Simulation summary

Calculations on an ultrathin sheet of CrSCl (two layers, turned 180°, Cl over Cr) with TM (remark: doubtful) yield an ionization energy of 6.6 eV.
With r2SCAN meta-GGA, we obtain for orthorhombic PdSi a density of states within about 0.4 eV of the Fermi energy of 0.254 states/eV per atom.
Calculations on BaPtSnGe2 (I4mm) with HISS yield a calculated Eg of 0.0 eV.
Calculations on Cs2CaMgSb2 (P-4m2) with DFT (PBEsol) yield a bulk modulus B of 19 GPa.
Calculations on MgTaPtAu (P4mm, no. 99) (3 + 3 superlattice) with MACE-MPA-0 (machine-learned potential) yield a bulk modulus B of 137 GPa.
With DFT (PBEsol), we obtain for CrC (P63/mmc, no. 194) a reflectance at 589 nm of 54.20 %, an index of refraction at 589 nm of 3.456, an index of refraction at 193 nm of 2.151 and an Im(ñ) at 193 nm of 2.757.
Calculations on Dy2VAsO8 (I-4m2, no. 119) (1 + 1 superlattice) with DFT (PBEsol) yield a volume per atom of 13 A^3/atom.
With r2SCAN meta-GGA, we obtain for ordered PbSe0.5S0.5 (R-3m, no. 166) (2 + 2 superlattice) a calculated density of 7.779 g/cm³, an average nearest-neighbor distance of 3.028 angstrom, a cell parameter a of 4.297 angstrom, a length of lattice vector c of 42.09 angstrom, a mean bond length at the S site for 6-fold coordination of 3.001 angstrom and a mean bond length at the Se site for 6-fold coordination of 3.076 angstrom.